Calculated properties

## hexagonal silicon carbide (SiC) in No. 186, Fe substituting for Si at the C-core basal-plane 30° Shockley partial, 4H polytype, Burgers vector 1/3⟨1-100⟩, line along ⟨11-20⟩, glide plane (0001), core structure: glide set, with its core atoms paired along the line, one defect per 12.3 Å of line
DFT-r2SCAN results
remark: an electronic state is unsure
dNN(Fe), bulk, q = -1: 2.00 angstrom
q_Löwdin(Fe), bulk, defect charge -1: 1.37 e
Hirshfeld magnetic moment of Fe in the bulk in charge state -1: 3.66 Bohr magnetons